First-principles data

formula; symmetry; method; formation energy per atom [eV/atom]
CsNi6In4Sb4; P6/mmm; r2SCAN+rVV10; -0.30
Sc4SeS4; P-1; r2SCAN; -2.17